germanium monosulfide, atomically thin sheet by rVV10 (remark: doubtful: it relaxed to a cell whose proportions differ from the given one's by over 8%) → direction-averaged hole mass mh (harmonic mean) 0.366 m_0